{"compound": "single Cs adatom on a free-standing pristine 1H-WS2 monolayer", "system": "at its deepest site", "method": "r2SCAN+rVV10", "remark": "the spin state depends on the k-mesh", "Hirshfeld moment of Cs [μB]": 0.00, "net spin moment [μB]": 1}
{"compound": "ordered In0.75Al0.25As", "space_group": "P-43m", "system": "O atom occupying an As lattice site (O_As), an ordered alloy", "method": "r2SCAN+rVV10 with HSE06 band edges", "remark": "such peaks were too low in GaN; this method missed its lab check on levels", "emission peak if radiative (hole capture at charge -1) [eV]": 0.37}